Relaxed structures from a DFT study of these cases:
- an O vacancy with added 2 H near the interface of SiO2 on Si(001) (model 3)
- an O vacancy near the interface of SiO2 on Si(001) (model 3)

They can include metastable forms and reference structures, such as a clean host or a free molecule. Learned potentials proposed many of the starting structures, and made any amorphous part.

A periodic cell (H8O68Si133, charge +2), relaxed in r2SCAN:
209
Lattice="10.8886 0 0 0 10.8886 0 0.5359 0.1607 30.0152" pbc="T T T"
O 8.331 2.681 0.244
O 2.821 8.176 0.156
Si 4.408 4.067 0.597
Si 1.669 7.074 0.568
Si 3.947 9.298 0.59
Si 1.28 1.25 0.657
Si 7.26 1.532 0.735
Si 7.447 7.343 0.73
Si 9.138 9.064 0.701
Si 9.447 3.752 0.812
Si 2.833 5.385 1.836
Si 2.833 0.02 1.941
Si 0.09 8.184 1.949
Si 5.587 8.184 1.926
Si 5.676 2.735 2.042
Si 8.318 5.496 1.954
Si 8.313 10.813 2.081
Si 0.067 2.588 2.153
Si 4.221 6.748 3.232
Si 4.225 1.362 3.303
Si 1.492 4.07 3.294
Si 1.457 9.553 3.304
Si 6.975 4.143 3.367
Si 9.712 6.772 3.351
Si 6.844 9.546 3.384
Si 9.634 1.253 3.482
Si 2.852 8.14 4.624
Si 2.857 2.722 4.682
Si 8.29 2.723 4.747
Si 0.164 5.416 4.72
Si 5.558 5.458 4.712
Si 8.282 8.151 4.685
Si 0.147 10.826 4.801
Si 5.532 10.913 4.75
Si 1.512 6.805 6.041
Si 4.169 9.51 6.039
Si 1.495 1.365 6.066
Si 6.909 1.381 6.087
Si 4.204 4.089 6.052
Si 9.676 4.069 6.074
Si 6.922 6.815 6.063
Si 9.627 9.488 6.091
Si 5.56 2.742 7.45
Si 8.294 5.435 7.422
Si 2.857 5.451 7.441
Si 11.019 8.135 7.433
Si 5.549 8.18 7.43
Si 2.834 10.876 7.434
Si 8.279 10.892 7.448
Si 11.021 2.708 7.457
Si 4.184 1.378 8.766
Si 9.637 1.364 8.813
Si 1.491 4.083 8.788
Si 6.931 4.099 8.795
Si 4.202 6.825 8.805
Si 9.65 6.787 8.78
Si 1.46 9.526 8.785
Si 6.893 9.551 8.792
Si 8.269 8.155 10.117
Si 2.858 2.731 10.168
Si 8.276 2.736 10.193
Si 11.012 5.425 10.156
Si 5.583 5.464 10.17
Si 2.825 8.187 10.178
Si 5.53 10.933 10.155
Si 11.002 10.878 10.173
Si 1.491 1.365 11.502
Si 6.848 1.417 11.533
Si 4.222 4.109 11.518
Si 9.65 4.103 11.541
Si 1.471 6.785 11.509
Si 6.936 6.829 11.527
Si 9.596 9.51 11.478
Si 4.163 9.601 11.516
Si 10.925 8.101 12.83
Si 5.553 8.235 12.826
Si 8.188 10.857 12.804
Si 11.037 2.713 12.867
Si 2.882 5.463 12.888
Si 8.299 5.471 12.929
Si 2.824 10.942 12.95
Si 5.542 2.803 12.98
Si 9.552 1.341 14.063
Si 1.387 9.461 14.114
Si 1.533 4.074 14.218
Si 4.234 6.911 14.202
Si 6.938 4.186 14.345
Si 9.627 6.819 14.339
Si 6.861 9.551 14.253
Si 4.172 1.453 14.358
Si 10.843 10.776 15.39
Si 8.358 2.708 15.547
Si 2.766 8.203 15.517
Si 11.075 5.406 15.585
Si 5.56 10.959 15.648
Si 5.728 5.787 15.65
Si 8.224 8.223 15.664
Si 3.022 3.005 15.763
O 1.021 0.947 16.041
Si 10.087 3.681 16.805
Si 3.962 9.706 16.816
Si 7.231 1.191 16.936
Si 4.183 4.666 16.883
Si 1.74 6.589 16.9
Si 9.37 9.791 16.937
Si 0.797 2.024 17.239
O 2.315 2.622 17.241
Si 6.844 7.166 17.256
O 2.981 5.654 17.428
O 8.308 10.943 17.439
H 3.047 10.63 17.54
O 6.71 2.043 18.22
O 4.981 4.054 18.155
H 9.685 4.093 18.162
O 0.973 7.194 18.191
Si 5.27 8.575 18.319
O 9.952 9.031 18.261
O 11.184 1.179 18.517
Si 6.287 3.455 18.894
O 7.529 4.506 18.877
Si 10.562 7.708 18.995
O 9.455 6.513 19.058
Si 7.88 6.081 19.166
H 4.543 7.645 19.224
O 5.949 9.811 19.182
Si 10.947 1.256 20.12
O 5.853 3.189 20.404
O 9.364 1.224 20.497
O 11.07 8.159 20.456
O 0.715 2.648 20.573
O 4.691 0.836 20.675
O 7.437 6.373 20.708
Si 5.671 10.442 20.651
O 0.728 10.807 20.756
O 3.276 2.98 21.033
Si 4.738 2.36 21.227
O 7.072 10.937 21.249
O 1.639 5.012 21.335
Si 10.953 9.47 21.403
Si 1.789 3.388 21.52
O 3.182 7.271 21.529
O 4.975 9.282 21.509
Si 8.611 0.283 21.593
O 9.369 9.741 21.624
Si 2.368 6.089 22.292
Si 7.027 6.181 22.278
Si 4.432 8.004 22.305
O 5.617 6.921 22.492
O 6.942 4.608 22.69
O 5.25 2.492 22.76
O 0.789 9.192 22.806
O 8.718 0.967 23.043
O 1.439 2.886 23.012
O 3.479 5.242 23.127
O 8.071 6.923 23.271
O 1.365 6.713 23.395
Si 6.202 3.492 23.617
H 3.95 8.456 23.606
H 1.891 3.266 23.773
Si 0.77 8.092 23.986
Si 8.072 1.188 24.496
O 7.217 2.562 24.466
O 10.185 7.786 24.515
O 5.303 4.294 24.7
Si 3.9 5.076 24.667
Si 8.717 7.203 24.723
O 7.162 10.776 24.901
O 1.603 8.679 25.223
O 2.704 4.162 25.285
O 4.026 6.495 25.419
O 9.299 1.38 25.537
O 8.755 5.784 25.527
O 7.954 8.325 25.62
O 5.446 8.774 25.735
Si 6.892 9.513 25.891
H 2.974 10.644 26.038
O 0.763 2.612 26.152
Si 4.562 7.612 26.461
Si 2.254 9.446 26.479
Si 10.155 2.181 26.634
Si 2.033 3.502 26.59
O 9.386 3.568 26.998
Si 8.995 5.146 26.989
O 3.301 8.372 27.142
O 3.14 2.568 27.307
O 5.314 4.118 27.427
O 6.957 10.135 27.403
O 1.112 9.908 27.546
O 1.642 4.706 27.593
O 5.448 6.805 27.567
O 5.404 1.414 27.723
O 10.202 5.995 27.7
O 10.355 1.147 27.883
O 7.639 5.309 27.85
Si 4.584 2.779 27.985
Si 6.056 5.404 28.098
Si 6.177 0.189 28.451
Si 0.601 5.486 28.535
Si 11.03 10.717 28.545
O 9.914 9.69 29.151
O 1.408 6.69 29.263
H 7.689 7.268 29.316
O 5.116 10.162 29.279
O 7.233 0.878 29.467
O 4.409 3.064 29.584
O 10.937 4.435 29.63
H 2.318 2.339 29.658
O 5.794 5.308 29.714
O 0.939 0.273 29.89

A periodic cell (H8O68Si133, charge +1, net moment 1 μB), relaxed in r2SCAN:
209
Lattice="10.8886 0 0 0 10.8886 0 0.5359 0.1607 30.0152" pbc="T T T"
O 2.823 8.19 0.147
O 8.328 2.707 0.234
Si 4.389 4.11 0.613
Si 1.664 7.104 0.6
Si 3.946 9.31 0.619
Si 1.303 1.273 0.708
Si 9.143 9.105 0.73
Si 7.253 1.567 0.756
Si 9.448 3.779 0.805
Si 7.458 7.379 0.761
Si 2.817 5.408 1.844
Si 5.583 8.201 1.941
Si 2.845 0.027 1.967
Si 5.671 2.77 2.036
Si 8.332 5.515 1.954
Si 0.092 8.207 1.96
Si 8.296 10.843 2.086
Si 0.053 2.615 2.155
Si 4.235 1.38 3.325
Si 1.49 4.079 3.317
Si 4.223 6.753 3.258
Si 1.46 9.561 3.34
Si 6.985 4.157 3.382
Si 9.717 6.785 3.37
Si 6.844 9.559 3.407
Si 9.635 1.264 3.502
Si 2.851 8.141 4.632
Si 2.855 2.726 4.689
Si 8.29 2.727 4.747
Si 0.16 5.421 4.733
Si 5.559 5.455 4.716
Si 8.278 8.155 4.689
Si 5.532 0.029 4.766
Si 0.142 10.838 4.807
Si 1.5 1.361 6.09
Si 6.917 1.379 6.108
Si 4.21 4.08 6.074
Si 9.676 4.06 6.095
Si 1.518 6.801 6.064
Si 6.926 6.806 6.081
Si 4.171 9.501 6.064
Si 9.63 9.483 6.107
Si 2.858 5.438 7.446
Si 8.29 5.421 7.43
Si 11.013 8.127 7.435
Si 5.55 8.161 7.44
Si 2.83 10.864 7.443
Si 5.558 2.728 7.455
Si 11.018 2.696 7.465
Si 8.28 10.879 7.452
Si 4.194 1.348 8.785
Si 9.643 1.337 8.836
Si 1.5 4.059 8.804
Si 6.935 4.071 8.817
Si 4.209 6.795 8.834
Si 9.66 6.764 8.794
Si 1.461 9.503 8.807
Si 6.904 9.523 8.809
Si 8.277 8.124 10.124
Si 2.859 2.699 10.167
Si 8.272 2.701 10.201
Si 5.583 5.422 10.187
Si 11.017 5.399 10.155
Si 2.82 8.158 10.186
Si 10.999 10.847 10.189
Si 5.531 10.895 10.157
Si 1.505 1.326 11.52
Si 4.23 4.045 11.548
Si 9.668 4.063 11.542
Si 1.476 6.744 11.533
Si 6.949 6.787 11.54
Si 9.606 9.461 11.511
Si 4.173 9.557 11.535
Si 6.862 1.35 11.552
Si 5.564 8.191 12.828
Si 8.191 10.799 12.833
Si 11.04 2.677 12.86
Si 2.895 5.42 12.895
Si 8.313 5.42 12.921
Si 10.93 8.05 12.863
Si 5.531 2.7 12.996
Si 2.823 10.889 12.96
Si 9.592 1.273 14.071
Si 1.54 4.031 14.225
Si 4.269 6.851 14.217
Si 1.409 9.403 14.152
Si 6.962 4.085 14.306
Si 6.848 9.492 14.292
Si 4.17 1.34 14.426
Si 9.606 6.771 14.374
Si 10.854 10.716 15.408
Si 8.368 2.634 15.524
Si 2.839 8.176 15.544
Si 11.059 5.339 15.595
Si 5.79 5.685 15.613
Si 8.17 8.151 15.719
Si 2.976 2.911 15.768
Si 5.539 10.83 15.757
O 1.048 0.821 16.151
Si 10.079 3.604 16.796
Si 4.285 4.496 16.799
Si 1.706 6.595 16.837
Si 7.24 1.132 16.92
Si 9.355 9.724 16.93
Si 4.051 9.496 17.063
Si 0.777 1.97 17.262
O 2.286 2.593 17.278
Si 6.846 6.988 17.341
O 3.049 5.604 17.5
O 8.275 10.855 17.514
H 3.119 10.394 17.801
O 5.033 3.984 18.146
H 3.596 6.256 18.085
O 6.745 1.968 18.237
H 9.698 3.977 18.168
O 1.107 7.226 18.212
O 9.988 8.984 18.251
Si 5.026 7.914 18.49
O 11.111 1.208 18.57
Si 6.327 3.373 18.916
O 7.59 4.393 18.948
O 9.619 6.403 18.894
H 6.98 10.348 18.932
Si 10.632 7.677 18.971
Si 8.061 5.952 19.148
O 6.12 10.077 19.287
Si 10.878 1.278 20.166
O 5.834 3.119 20.41
O 11.033 8.143 20.465
O 9.292 1.24 20.557
O 0.658 2.655 20.646
O 7.904 6.257 20.743
Si 5.683 10.526 20.802
O 0.656 10.81 20.762
O 4.612 0.832 20.852
Si 4.678 7.715 20.886
O 3.24 3.021 21
O 3.156 7.231 21.213
Si 4.684 2.393 21.282
O 1.621 5.032 21.342
O 4.963 9.223 21.434
Si 10.888 9.468 21.4
O 7.015 0.139 21.544
Si 1.763 3.413 21.545
O 9.296 9.736 21.604
Si 8.603 0.31 21.709
O 5.617 6.694 21.712
Si 7.066 6.11 22.133
Si 2.438 6.144 22.196
O 6.973 4.568 22.626
O 5.17 2.581 22.808
O 0.715 9.245 22.816
O 1.483 2.917 23.048
O 3.562 5.33 23.038
O 8.857 0.974 23.143
O 1.5 6.835 23.299
O 7.678 6.981 23.352
Si 6.202 3.535 23.622
H 1.921 3.333 23.8
Si 0.683 8.073 23.929
O 10.065 7.599 24.176
O 7.222 2.585 24.434
Si 8.109 1.234 24.552
Si 3.92 5.171 24.606
O 5.341 4.41 24.675
Si 8.597 7.207 24.677
O 7.183 10.831 24.918
O 2.719 4.264 25.236
O 4.031 6.617 25.297
O 1.319 8.594 25.3
O 8.686 5.818 25.52
O 9.295 1.451 25.618
O 8.03 8.413 25.611
O 5.487 8.813 25.703
H 2.786 10.6 25.787
Si 6.918 9.563 25.908
O 0.758 2.726 26.14
Si 4.554 7.677 26.407
Si 2.133 9.447 26.414
Si 2.046 3.608 26.565
Si 10.176 2.269 26.688
O 9.371 3.643 27.018
Si 8.972 5.218 27.001
O 3.268 8.441 27.031
O 3.15 2.661 27.259
O 5.347 4.139 27.409
O 6.95 10.176 27.414
O 5.389 6.825 27.514
O 1.105 9.979 27.547
O 1.648 4.814 27.556
O 5.366 1.428 27.727
O 10.199 6.064 27.672
O 10.413 1.237 27.922
O 7.618 5.401 27.856
Si 4.585 2.821 27.984
Si 6.029 5.451 28.098
Si 6.161 0.222 28.479
Si 0.589 5.545 28.534
Si 11.042 10.775 28.585
O 9.917 9.755 29.171
O 1.387 6.734 29.281
H 7.694 7.312 29.345
O 5.117 10.174 29.294
O 7.22 0.931 29.465
O 4.4 3.118 29.57
O 10.914 4.455 29.582
H 2.348 2.354 29.701
O 5.748 5.365 29.7
O 0.977 0.295 29.913

A periodic cell (H8O68Si133, charge +2), relaxed in r2SCAN:
209
Lattice="10.8886 0 0 0 10.8886 0 0.5359 0.1607 30.0152" pbc="T T T"
O 2.824 8.198 0.144
O 8.326 2.714 0.231
Si 4.39 4.116 0.601
Si 1.665 7.111 0.598
Si 3.948 9.316 0.616
Si 1.306 1.275 0.697
Si 9.145 9.11 0.735
Si 7.253 1.572 0.755
Si 9.444 3.785 0.806
Si 7.458 7.386 0.764
Si 2.82 5.414 1.839
Si 5.583 8.21 1.943
Si 2.846 0.035 1.965
Si 5.669 2.777 2.031
Si 8.33 5.522 1.957
Si 0.094 8.214 1.963
Si 0.052 2.616 2.148
Si 8.297 10.851 2.088
Si 4.234 1.39 3.325
Si 1.488 4.084 3.311
Si 4.221 6.762 3.259
Si 1.46 9.572 3.342
Si 6.979 4.166 3.383
Si 9.716 6.794 3.372
Si 6.843 9.569 3.408
Si 9.633 1.274 3.504
Si 2.85 8.151 4.635
Si 2.853 2.737 4.689
Si 8.287 2.738 4.75
Si 0.16 5.429 4.732
Si 5.556 5.466 4.719
Si 8.277 8.166 4.691
Si 5.531 0.041 4.766
Si 0.141 10.85 4.81
Si 1.498 1.374 6.092
Si 6.914 1.391 6.112
Si 4.205 4.092 6.077
Si 9.674 4.073 6.097
Si 1.516 6.811 6.067
Si 6.925 6.82 6.085
Si 4.17 9.515 6.066
Si 9.626 9.496 6.111
Si 8.29 5.436 7.433
Si 11.011 8.14 7.438
Si 5.55 8.178 7.445
Si 2.829 10.879 7.445
Si 5.555 2.742 7.459
Si 11.017 2.71 7.469
Si 2.853 5.45 7.452
Si 8.276 10.892 7.458
Si 4.19 1.366 8.791
Si 9.639 1.353 8.839
Si 1.494 4.073 8.817
Si 6.933 4.087 8.819
Si 4.206 6.81 8.834
Si 9.658 6.78 8.8
Si 1.458 9.519 8.809
Si 6.9 9.541 8.822
Si 8.278 8.141 10.134
Si 2.856 2.711 10.181
Si 8.272 2.72 10.205
Si 5.58 5.44 10.187
Si 11.009 5.415 10.168
Si 2.819 8.175 10.186
Si 5.527 10.92 10.169
Si 10.997 10.865 10.193
Si 1.496 1.34 11.535
Si 1.476 6.764 11.535
Si 6.946 6.8 11.545
Si 9.608 9.482 11.519
Si 4.163 9.577 11.539
Si 6.861 1.38 11.564
Si 4.231 4.067 11.553
Si 9.658 4.078 11.56
Si 5.568 8.217 12.823
Si 8.193 10.826 12.838
Si 11.039 2.699 12.879
Si 2.89 5.437 12.898
Si 8.296 5.433 12.942
Si 10.933 8.067 12.87
Si 5.535 2.741 13.014
Si 2.808 10.896 12.975
Si 9.583 1.3 14.089
Si 1.543 4.058 14.244
Si 4.27 6.878 14.205
Si 1.391 9.413 14.188
Si 6.854 9.511 14.289
Si 4.162 1.37 14.408
Si 6.951 4.121 14.369
Si 9.611 6.782 14.369
Si 10.844 10.754 15.436
Si 8.375 2.652 15.569
Si 11.051 5.365 15.614
Si 2.848 8.169 15.557
Si 5.771 5.774 15.661
Si 8.205 8.184 15.706
Si 5.539 10.87 15.725
Si 2.997 2.934 15.768
O 1.071 0.862 16.127
Si 10.096 3.621 16.832
Si 4.298 4.524 16.81
Si 7.224 1.139 16.936
Si 1.694 6.621 16.861
Si 4.016 9.572 17.021
Si 9.35 9.747 16.968
Si 0.804 1.988 17.261
O 2.311 2.624 17.293
Si 6.889 7.071 17.369
O 2.99 5.565 17.573
O 8.181 10.802 17.584
H 3.086 10.469 17.764
O 5.014 4.009 18.175
H 9.746 3.979 18.217
O 1.113 7.24 18.246
O 6.698 1.956 18.26
O 9.973 8.992 18.288
O 11.155 1.176 18.549
H 2.737 5.224 18.452
Si 5.288 8.348 18.566
H 6.944 10.181 18.784
Si 6.327 3.39 18.913
O 7.59 4.407 18.894
O 9.63 6.406 18.914
Si 10.63 7.688 19.001
Si 8.071 5.956 19.159
O 6.174 9.807 19.291
Si 10.935 1.258 20.146
O 5.861 3.157 20.418
O 9.352 1.237 20.539
O 11.05 8.14 20.491
O 0.715 2.641 20.604
O 4.697 0.82 20.721
O 7.914 6.215 20.758
Si 5.71 10.485 20.817
O 0.712 10.798 20.762
Si 4.678 7.71 20.878
O 3.275 2.962 21.006
O 1.693 5.012 21.246
O 3.159 7.222 21.157
Si 4.735 2.368 21.26
Si 10.94 9.469 21.426
O 7.085 10.988 21.404
Si 1.798 3.397 21.527
O 4.974 9.216 21.465
O 9.352 9.751 21.638
Si 8.657 0.321 21.691
O 5.623 6.679 21.666
Si 7.06 6.082 22.143
Si 2.444 6.132 22.157
O 6.942 4.546 22.637
O 5.228 2.483 22.786
O 0.771 9.242 22.837
O 1.473 2.955 23.03
O 3.564 5.334 23.012
O 8.805 1.018 23.112
O 1.469 6.803 23.231
O 7.646 6.97 23.355
Si 6.193 3.494 23.635
H 1.876 3.377 23.8
Si 0.679 8.038 23.919
O 10.044 7.594 24.112
O 7.218 2.584 24.476
Si 8.11 1.233 24.56
Si 3.899 5.168 24.593
O 5.284 4.346 24.656
Si 8.593 7.199 24.67
O 7.197 10.817 24.901
O 2.672 4.295 25.213
O 4.056 6.614 25.266
O 1.308 8.495 25.312
O 8.699 5.81 25.504
O 9.323 1.439 25.59
O 8.041 8.408 25.603
O 5.497 8.81 25.69
H 2.739 10.543 25.722
Si 6.927 9.558 25.907
O 0.764 2.727 26.136
Si 4.566 7.67 26.394
Si 2.116 9.4 26.399
Si 2.047 3.614 26.561
Si 10.184 2.262 26.681
O 9.367 3.63 27.001
Si 8.986 5.211 26.992
O 3.274 8.423 27.016
O 3.179 2.673 27.215
O 5.379 4.137 27.394
O 6.958 10.179 27.406
O 5.403 6.819 27.495
O 1.092 9.951 27.524
O 1.666 4.806 27.572
O 10.221 6.055 27.644
O 5.375 1.428 27.719
O 7.638 5.412 27.849
O 10.417 1.223 27.907
Si 4.601 2.826 27.968
Si 6.048 5.45 28.091
Si 6.167 0.223 28.477
Si 0.598 5.547 28.535
Si 11.049 10.762 28.574
O 9.922 9.755 29.174
O 1.388 6.742 29.279
H 7.695 7.321 29.348
O 5.123 10.173 29.288
O 7.225 0.932 29.463
O 4.399 3.132 29.549
O 10.905 4.466 29.579
H 2.352 2.367 29.7
O 5.758 5.368 29.691
O 1.005 0.291 29.884

A periodic cell (H8O68Si133), relaxed in r2SCAN:
209
Lattice="10.8886 0 0 0 10.8886 0 0.5359 0.1607 30.0152" pbc="T T T"
O 2.821 8.182 0.148
O 8.324 2.699 0.232
Si 4.383 4.105 0.615
Si 1.663 7.096 0.604
Si 3.944 9.302 0.62
Si 1.3 1.262 0.712
Si 9.139 9.098 0.728
Si 7.247 1.56 0.756
Si 9.444 3.77 0.807
Si 7.454 7.372 0.76
Si 2.812 5.398 1.848
Si 5.578 8.191 1.943
Si 2.84 0.016 1.971
Si 5.664 2.76 2.036
Si 8.324 5.505 1.953
Si 0.085 8.197 1.96
Si 8.288 10.834 2.086
Si 0.046 2.603 2.156
Si 4.229 1.369 3.328
Si 1.482 4.066 3.319
Si 4.217 6.744 3.262
Si 1.453 9.55 3.343
Si 6.977 4.146 3.384
Si 9.709 6.774 3.37
Si 6.837 9.549 3.408
Si 9.627 1.252 3.504
Si 2.841 8.127 4.637
Si 2.846 2.712 4.692
Si 8.28 2.714 4.75
Si 0.149 5.408 4.734
Si 5.549 5.441 4.719
Si 8.269 8.142 4.691
Si 0.132 10.825 4.809
Si 5.523 10.904 4.768
Si 1.49 1.346 6.093
Si 6.906 1.365 6.111
Si 9.665 4.047 6.099
Si 4.198 4.065 6.076
Si 1.506 6.785 6.067
Si 6.916 6.793 6.084
Si 4.161 9.488 6.068
Si 9.619 9.469 6.109
Si 2.841 5.418 7.449
Si 8.278 5.406 7.434
Si 5.537 8.144 7.444
Si 11 8.111 7.439
Si 2.817 10.848 7.447
Si 5.545 2.712 7.458
Si 11.007 2.68 7.468
Si 8.267 10.863 7.456
Si 4.18 1.333 8.789
Si 9.63 1.321 8.837
Si 1.484 4.04 8.814
Si 6.921 4.056 8.821
Si 9.648 6.747 8.799
Si 4.191 6.773 8.832
Si 1.448 9.485 8.81
Si 6.891 9.506 8.813
Si 8.263 8.106 10.129
Si 2.846 2.679 10.179
Si 8.259 2.685 10.202
Si 5.561 5.402 10.189
Si 10.999 5.38 10.164
Si 2.803 8.13 10.186
Si 10.986 10.831 10.19
Si 5.514 10.876 10.16
Si 1.49 1.303 11.529
Si 6.846 1.336 11.55
Si 1.463 6.718 11.543
Si 6.925 6.768 11.537
Si 9.596 9.443 11.512
Si 4.156 9.527 11.529
Si 4.214 4.029 11.563
Si 9.645 4.046 11.554
Si 5.544 8.168 12.831
Si 8.174 10.783 12.824
Si 11.036 2.67 12.866
Si 2.88 5.402 12.918
Si 8.267 5.398 12.925
Si 10.914 8.028 12.867
Si 5.519 2.678 13.005
Si 2.802 10.842 12.958
Si 9.575 1.26 14.054
Si 4.258 6.842 14.239
Si 1.405 9.353 14.175
Si 1.53 4.008 14.253
Si 6.92 4.079 14.339
Si 6.835 9.476 14.284
Si 4.159 1.288 14.403
Si 9.569 6.749 14.356
Si 10.827 10.687 15.383
Si 8.369 2.627 15.516
Si 11.033 5.366 15.58
Si 2.828 8.136 15.596
Si 5.73 5.662 15.667
Si 8.156 8.141 15.708
Si 3.02 2.858 15.752
Si 5.534 10.808 15.753
O 1.013 0.789 16.125
Si 10.095 3.602 16.77
Si 7.231 1.131 16.9
Si 4.162 4.516 16.856
Si 1.736 6.493 16.881
Si 9.339 9.713 16.912
Si 4.057 9.493 17.079
Si 0.791 1.952 17.229
O 2.328 2.484 17.25
O 2.814 5.345 17.34
Si 6.84 7 17.322
O 8.273 10.858 17.502
H 3.135 10.433 17.777
H 9.697 3.945 18.147
O 6.725 1.981 18.206
O 4.984 3.986 18.169
O 1.11 7.194 18.222
O 9.986 8.971 18.224
H 4.103 6.702 18.262
Si 4.976 7.864 18.512
O 11.105 1.218 18.551
Si 6.301 3.388 18.885
O 7.574 4.4 18.904
O 9.617 6.397 18.895
Si 10.639 7.665 18.948
H 7.034 10.433 18.954
Si 8.051 5.956 19.112
O 6.184 10.138 19.308
Si 10.895 1.313 20.145
O 5.87 3.127 20.405
O 11.018 8.163 20.446
O 9.316 1.304 20.57
O 0.693 2.689 20.608
O 7.882 6.249 20.715
O 4.614 0.86 20.849
Si 5.719 10.579 20.805
O 0.655 10.838 20.751
Si 4.733 7.781 20.905
O 3.266 3.067 20.989
Si 4.702 2.421 21.264
O 1.651 5.083 21.322
O 3.203 7.302 21.253
Si 10.874 9.491 21.365
Si 1.785 3.462 21.51
O 5.036 9.279 21.479
O 7.025 0.244 21.569
O 9.282 9.777 21.567
Si 8.618 0.363 21.705
O 5.641 6.753 21.78
Si 7.087 6.13 22.125
Si 2.47 6.19 22.182
O 6.986 4.593 22.641
O 5.173 2.608 22.8
O 0.68 9.265 22.795
O 1.48 2.967 23.013
O 3.568 5.347 23.039
O 8.897 0.981 23.161
O 1.519 6.865 23.292
O 7.762 6.987 23.33
Si 6.208 3.55 23.615
H 1.922 3.379 23.764
Si 0.71 8.108 23.916
O 10.115 7.616 24.255
O 7.226 2.59 24.425
Si 8.114 1.24 24.547
Si 3.925 5.177 24.6
O 5.345 4.415 24.681
Si 8.628 7.214 24.681
O 7.186 10.836 24.915
O 2.723 4.27 25.234
O 4.029 6.615 25.311
O 1.39 8.669 25.254
O 8.691 5.823 25.528
O 9.281 1.453 25.638
O 8.031 8.414 25.608
O 5.489 8.813 25.703
Si 6.921 9.566 25.899
H 2.84 10.65 25.864
O 0.758 2.723 26.134
Si 4.558 7.678 26.411
Si 2.164 9.475 26.422
Si 2.044 3.609 26.554
Si 10.178 2.27 26.692
O 9.382 3.648 27.028
Si 8.974 5.221 27.007
O 3.277 8.446 27.043
O 3.147 2.662 27.256
O 5.347 4.136 27.412
O 6.947 10.176 27.409
O 5.394 6.826 27.519
O 1.101 9.971 27.543
O 1.639 4.809 27.551
O 5.358 1.425 27.73
O 10.195 6.069 27.687
O 10.424 1.239 27.927
O 7.618 5.394 27.861
Si 4.58 2.82 27.983
Si 6.029 5.449 28.1
Si 6.157 0.217 28.476
Si 0.588 5.538 28.538
Si 11.044 10.77 28.584
O 9.915 9.753 29.168
O 1.391 6.724 29.283
H 7.688 7.308 29.344
O 5.116 10.168 29.294
O 7.216 0.926 29.462
O 4.392 3.118 29.568
O 10.915 4.447 29.585
H 2.346 2.342 29.705
O 5.745 5.36 29.702
O 0.981 0.281 29.913
